First-principles data

According to r²SCAN, triclinic Cu2InAlS2Te2 in P1, #1 has an average volume per atom of 24 A^3/atom.